Crystal	Symmetry	Case	Method	Remark	Result
HNiOF	R3m	spins parallel	PBEsol	-	cell length a 3.050 angstrom; unit-cell edge length c 13.91 angstrom; ρ_calc 4.210 g/cm3; avg. NN distance rNN 1.392 angstrom
Pb2PtO2F2	I4/mmm	-	SevenNet-l3i5 (machine-learned potential)	-	Hill shear modulus 28.73 GPa; VRH Young's modulus 78.30 GPa; c11 182.9 GPa; c12 107.8 GPa; c13 61.52 GPa; c33 98.87 GPa
Sc2Al3P3S3	Pmm2	-	PET-OMat-S (machine-learned potential)	without LO-TO splitting	ω_max(Γ) 451 cm^-1
LiBaSbICl5	P1, triclinic	-	r²SCAN	doubtful	hole effective mass (harmonic mean over directions) 1.696 m_0
UIrSi2	Immm, orthorhombic	-	r²SCAN	doubtful	Hill shear modulus 75.67 GPa; VRH Young's modulus 194.4 GPa; Poisson's ratio (Hill) 0.285; polycrystalline longitudinal elastic wave velocity vl 4.722 km/s; transverse wave speed cT in a polycrystalline solid 2.590 km/s; Debye temperature derived from elastic moduli 328.6 K
TaB	Fm-3m, cubic	-	PBEsol	-	average DOS within approximately ±0.2 eV of the Fermi level 0.183 states/eV per atom; average vF 6.302 10⁵ m/s; Hill shear modulus 172.9 GPa; VRH Young's modulus 427.2 GPa; c11 619.3 GPa; c12 93.77 GPa
Fe2InS2	I4/mmm, tetragonal	-	r²SCAN	-	ρ_calc 5.606 g/cm3; avg. NN distance rNN 2.391 angstrom; cell length a 3.640 angstrom; unit-cell edge length c 12.99 angstrom; ⟨d⟩ from the In site to its 20 NNs 3.542 angstrom
Rb2AgCuTe2	P-6m2, hexagonal	-	r²SCAN	-	lowest optical phonon frequency at Γ (imaginary shown as negative) 33.06 cm^-1